First-principles data

HfLi2Sr2Se5 in C2/m, No. 12, under biaxial strain of -1.5% in the (001) plane; BEEF-vdW; volume 24.7 Å³ per atom